First-principles data

gaseous PtOCl2, name: dichlorooxoplatinum; binary-encounter-Bethe (BEB) theory on G0W0 levels//ωB97X-D3(BJ) (remark: not checked against measurements; a ground state's spin is unsure); peak total electron-impact ionization cross section: 13.7 Å²; electron energy at the peak of the ionization cross section: 77 eV
amorphous oxide of In and Ga in the atomic ratio 1:2, O atom (bonded to 3 Ga; 3.06 Å from the defect) at interstitial H (charge -1; as a hydroxyl; nearest metals Ga at 2.4 Å, Ga at 2.5 Å, Ga at 2.5 Å, In at 2.9 Å and Ga at 3.2 Å); r²SCAN (remark: not checked against measurements; a learned potential made the glass; metals trap two of the electrons, and in HSE06 such forms are almost never as stable as charge +1; without the cell's charged background, about 0.2 eV higher per unit of positive charge; with the core hole its sign may differ); initial-state O 1s binding-energy shift (relative to its element's mean in the defect-free film): 0.04 eV; initial-state O 1s binding-energy shift (relative to the same atom without the defect): -0.02 eV
cubic boron nitride, B-site Ti (Ti_{B}), in its lowest form at each charge; HSE (remark: not checked against measurements); transition level above valence band (+1/0): 3.26 eV; pressure coefficient of the transition level's height above the valence band (+1/0): 5 meV/GPa; pressure coefficient of the transition level's depth below the conduction band (+1/0): -2 meV/GPa
hafnium silicate (I4_1/amd), O-site N neighboring a Si-on-Hf antisite (N_{O}–Si_{Hf}), charge +1; r²SCAN; Bader charge of O (one atom 2.8 Å from the defect's centre, the higher in value of 2 sorts there): -1.47 e; Bader charge of O (one atom 2.9 Å from the defect's centre): -1.49 e; Bader charge of Si (one atom 3.0 Å from the defect's centre): 3.19 e; Bader charge of Hf (one atom 3.0 Å from the defect's centre): 2.72 e; Bader charge of O (one atom 3.1 Å from the defect's centre): -1.56 e; Bader charge of O (mean over 2 atoms 3.3 Å from the defect's centre): -1.47 e
gas-phase ion-pair formation e⁻ + Hf(NMe2)3(O2CH) → Hf(NMe2)3⁺ + O2CH⁻ + e⁻; PBE0-D3(BJ)//ωB97X-D3(BJ) (remark: not checked against measurements); thermochemical threshold energy at 0 K: 7.59 eV
Hf2=O• dangling bond near the a-HfO2/1L MoS2 interface, 1.5 Å into the amorphous HfO2 from interface 2, total charge 0, reaction: O-H + H′2 → O-H′ + HH′; HSE06+D3(BJ) (remark: one path at one site in one model; may include a change elsewhere in the stack; not checked against measurements); forward barrier: 1.92 eV; reverse barrier: 1.64 eV; reaction energy (final less initial state): 0.28 eV
orthorhombic Hf0.5Zr0.5O2 capacitor with W(001) electrodes, O atom (bonded to 2 Zr at 2.17 to 2.28 Å, 1 Hf at 2.21 Å and 1 La at 2.54 Å; bonded to the added La; 4.0 Å into the orthorhombic Hf0.5Zr0.5O2 from the electrode's outer plane that the polarization points towards) at La on Hf's site (2.4 Å into the orthorhombic Hf0.5Zr0.5O2 from the electrode's outer plane that the polarization points towards) in a stack; LAK ΔSCF on r²SCAN geometries (remark: atoms' shifts narrowly missed their lab check; one small model of the interface; the oxide's binding energies are probably too high); core-level O 1s binding energy (from the Fermi level, calibrated to one measured line): 530.84 eV
an O vacancy with added N near the interface of Al2O3 on 4H-SiC(0001), 0.8 Å into the amorphous Al2O3 from interface 1, the Si face, (0001), of 4H-SiC against Al2O3; HISS (remark: one site in one model; one charge is only metastable; the same calculation in HSE06 missed its lab check); transition level above valence band of 4H-SiC (+1/0): -0.42 eV
O vacancy near the GeO2-on-Ge(001) interface after N addition to the defect, 0.4 Å into the amorphous GeO2 from interface 1; TASK (remark: one site in one model; shallow levels aren't counted); stable charge across the gap of Ge: -1 e
amorphous oxide of Ga and Zn in the atomic ratio 1:5, O atom (bonded to 4 Zn; 3.20 Å from the defect) at an O vacancy holding two H (charge +2; as one H on metal and a hydroxyl; the missing O was bonded to 4 Zn; nearest metals Zn at 1.9 Å, Zn at 1.9 Å, Zn at 2.3 Å, Zn at 2.9 Å and Zn at 3.1 Å); LAK on r²SCAN geometries (remark: such values missed their lab check; a learned potential made the glass); quadrupole coupling C_Q of ¹⁷O: 1.95 MHz
monoclinic hafnium oxide (P2_1/c), Hf-site Y neighboring a H interstitial (Y_{Hf}–H_{i}), charge -1, spin 1/2, about C1 symmetry, nucleus: O with 4 Hf at 2.12 to 2.29 Å, 2.13 Å from the atom with the most spin; r²SCAN on HSE06 geometries (remark: this charge is never the stable one; in a test radical the isotropic part was over 25% off the all-electron value); isotropic ¹⁷O hyperfine coupling a: -8.07 MHz; axial ¹⁷O hyperfine coupling b (A∥ = a + 2b): -6.82 MHz
reaction SiH3CH3* → SiH2CH3* + H* on Si-terminated MnP-type RhSi(011) (axes b < a < c) precovered with 8.8 CH3 per nm², 1.58 nm² cell; RPBE//rev-vdW-DF2 (remark: the layer rearranges into a lower form than its reference; the layer has a lower arrangement that the search missed; the barrier may be too high, as the path starts above the reactants' lowest state; counts from the reactant's rearranged layer; the top may be too high, as its layer is in a higher form than the reactant's; the search may have missed a lower arrangement of the layer; the reactant is unbound in this method, so this means little); activation barrier from the adsorbed reactant: 2.20 eV
Mn-decorated Σ27 (115)[1-10] STGB in face-centered cubic Cu, substituting for Cu, 1.0 solute atoms per nm²; LDA + Landauer transport (remark: the same calculation in r2SCAN missed its lab check on pure metals' clean boundaries; may depend on the cell's size; what a magnetic solute adds depends strongly on the functional; may not be converged; the boundary changed form in its last relaxation); specific resistance of one spin channel alone (spin up): 0.249 fΩ m²; specific resistance of one spin channel alone (spin down): 0.404 fΩ m²
anatase TiO2(001) with a terminal hydroxyl coverage of 4.7 OH/nm², reaction O-H* + TiCp2Me2 → O-Ti(C5H5)2Me* + CH4 (first ligand exchange), 1.28 nm² cell; HSE06-D3(BJ)//r²SCAN+rVV10 (remark: not checked against measurements); adsorption energy before reaction (negative if bound): -0.94 eV; reaction energy (from the separated reactants to the separated products): -2.46 eV; reaction energy (from the separated reactants to the adsorbed products, before desorption): -2.70 eV; desorption energy of the gaseous product: 0.24 eV
4H-silicon carbide, Si-site Mg neighboring C-site N (Mg_{Si}–N_{C}), 4H polytype, charge 0, spin 1/2, on the hexagonal site of C and the quasi-cubic site of Si, about C1 symmetry, nucleus: Mg with 3 C at 2.06 to 2.18 Å and 1 N at 2.07 Å, part of the defect, 2.18 Å from the atom with the most spin; DD-PBE0 on HSE06 geometries; quadrupole coupling eQVzz/h of ²⁵Mg: 12.2 MHz; net spin on the atom (in its Voronoi cell): 0.051 electrons
single Co adatom on Zr-substituted Mo(110) (Zr in 1/4 of the top layer); RPBE (remark: not checked against measurements; functionals disagree on its spin; the added element's arrangement is assumed); hopping diffusion barrier in the easiest direction: 1.043 eV
diamond cubic silicon (Fd-3m), S substitutional neighboring a N interstitial (S_{Si}–N_{i}), charge 0, Cs symmetry, local vibrational mode: the highest of 3; PBEsol at r²SCAN's lattice (remark: may depend on the cell's size and k-points); harmonic wavenumber: 1013 cm-1
V_O–F pair near the amorphous SiO2/β-Ga2O3(-201) heterointerface, 1.0 Å into the β-Ga2O3 from interface 1; HSE (remark: one site in one model; one charge is only metastable; this method missed its lab check); transition level above valence band of β-Ga2O3 (0/-1): 4.44 eV
gas-phase abstraction Rh(EtCp)(cod) + OH → Rh(cyclo[CH2CH2CHCHCH2CHCHCH])(EtCp) + H2O, cod: 1,5-cyclooctadiene; transition-state theory with Eckart tunneling on ωB97M-V//ωB97X-D3(BJ) (remark: not checked against measurements); log10 of the reaction probability per collision (100 °C, high-pressure limit): -4.2; log10 of the reaction probability per collision (200 °C, high-pressure limit): -4.1; log10 of the reaction probability per collision (300 °C, high-pressure limit): -4.0; log10 of the reaction probability per collision (400 °C, high-pressure limit): -3.9
CoTi (Pm-3m), C interstitial (C_{i}), most stable site, C next to 2 Co and 4 Ti, C taken from diamond; PBEsol on rescaled r²SCAN geometries (remark: not checked against measurements; run without spin, though r2SCAN and PBEsol would make the crystal ferromagnetic); solution energy (without zero-point energy): -0.80 eV
H in place of one Si atom in the top plane of the Si/Ti-terminated Ti5Si3(0001) surface, H sits at the side of the vacancy, whose formation is included; BEEF-vdW on rescaled rev-vdW-DF2 geometries (remark: the same calculation in rev-vdW-DF2 missed its lab check on pure metals; not fully relaxed; metastable, as the impurity lies lower away from the site); substitution energy (H taken from gaseous ½ H2, Si returned to solid Si): 1.45 eV; segregation energy (from the like site 5.1 Å deep, negative if this site is favored): -1.65 eV
ruthenium aluminide (Pm-3m), Mn_Al-O_i pair, CsCl type structure, 108-site supercell, 3.38 Å apart, sharing no host neighbours, O beside 2 Al and 2 Ru; PBEsol on rescaled r²SCAN geometries (remark: not checked against measurements; the lone Mn would take another site where the host is poor in Ru); binding energy (positive if they attract): -0.076 eV
corundum (alumina), Al-site La (La_{Al}), net spin 1 μB at charge +1 and 0 μB at charge 0; HSE; transition level above valence band (+1/0): 0.79 eV; transition level below conduction band (+1/0): 7.33 eV
2×1-reconstructed Ge(001), otherwise H-terminated, reaction SiF4(g) → SiF3* + F* (dissociative adsorption) at the two atoms of one dimer (bare Ge and bare Ge), 2.56 nm² cell; transition-state theory on rev-vdW-DF2//r²SCAN+rVV10 (remark: r2SCAN+rVV10 missed its lab check on barriers); log10 of the rate of crossing the barrier in s⁻¹ (from the gas at 1 Torr, per free site, 300 °C): -3.2; log10 of the rate of crossing the barrier in s⁻¹ (from the gas at 1 Torr, per free site, 400 °C): -2.4; log10 of the rate of crossing the barrier in s⁻¹ (from the gas at 1 Torr, per free site, 500 °C): -1.9; log10 of the rate constant of crossing the barrier in s⁻¹ (from the adsorbed state, 300 °C): 5.2; log10 of the rate constant of crossing the barrier in s⁻¹ (from the adsorbed state, 400 °C): 6.1; log10 of the rate constant of crossing the barrier in s⁻¹ (from the adsorbed state, 500 °C): 6.8
nickel disilicide (Fm-3m), one added atom of germanium, having taken the site of one Si, which it pushed off; r²SCAN; Bader charge of Ge: 0.00 e; magnetic moment of Ge: 0 μB; relaxation volume: 29.9 Å³; shortest Ge-Ni distance: 2.37 Å; shortest Ge-Si distance: 2.39 Å
GaAs(110), outermost Ga atoms each bonded to one OH, outermost As atoms each bonded to one H, reaction O-H* + WF6 → O-WF5* + HF (first ligand exchange), 1.35 nm² cell; HSE06-D3(BJ)//r²SCAN+rVV10 (remark: not checked against measurements); adsorption energy before reaction (negative if bound): -1.08 eV; reaction energy (from the separated reactants to the separated products): -1.00 eV; reaction energy (from the separated reactants to the adsorbed products, before desorption): -1.71 eV; desorption energy of the gaseous product: 0.70 eV
Al(N(CH3)2)2Cl on the Al termination of Ni2Al3(10-11); RPBE//rev-vdW-DF2 (remark: the same calculation in rev-vdW-DF2 missed its lab check on binding energies); harmonic free energy of adsorption at 10 Pa (200 °C): -0.30 eV; harmonic free energy of adsorption at 10 Pa (300 °C): 0.03 eV; harmonic free energy of adsorption at 10 Pa (400 °C): 0.35 eV
P substituting for Si at the coincidence interface of tetragonal WSi2(110) with Si-terminated 3C-SiC(111), one solute atom per 0.71 nm², matched at 4:9 surface cells, rotated by 0.2°, SiC strained by -1.7% and -2.5%; GGA-PBEsol (remark: the same calculation in r2SCAN missed its lab check; an idealized interface, with no sites tried inside the SiC; includes a transfer of charge that parted faces wouldn't have); Rice-Wang change in the work of separation per solute atom (negative if embrittling) (solute on the SiC fracture surface): -0.27 eV
an extra Li atom in amorphous TiSi, relaxed from the largest voids, mean over sites; PBEsol on r²SCAN geometries (remark: not checked against measurements; a learned potential made the glass); solution energy (against bulk Li): 0.51 eV
an extra Ni atom in amorphous LaAlO3, Fermi level at mid-gap; r²SCAN+rVV10 on r²SCAN geometries (remark: not checked against measurements; a learned potential made the glass); most stable charge state: 2 e
bulk CdTe (F-43m) in which 3.12% of the tellurium sites are occupied by nitrogen (impurity density 4.5×10²⁰ cm⁻³), periodic array of neutral dopants, at the undoped r2SCAN+rVV10 lattice, no spin-orbit coupling; r²SCAN (remark: not checked against measurements); Fermi level below the valence band edge (undoped host with as many holes in rigid bands): 0.126 eV; density of states at the Fermi level (undoped host with as many holes in rigid bands): 5.4e+21 per eV per cm³
reaction Al(CH3)2Cl* → Al(CH3)Cl* + CH3* on Al-terminated γ-TiAl(110) precovered with 6.6 I per nm², 1.37 nm² cell; rev-vdW-DF2 (remark: this method missed its lab check on clean surfaces' barriers; the surface itself rearranges; the layer rearranges into a higher form than its reference, and a lower one may exist; an adsorbed state may be short-lived; the saddle has no imaginary mode on a rigid slab; may include a further rebuilding of the surface); activation barrier from the adsorbed reactant: 1.98 eV